Computed values

formula; symmetry; theory; magnetic moment per atom [μB per atom]
monoclinic Al4W; #8; B3LYP; 0.03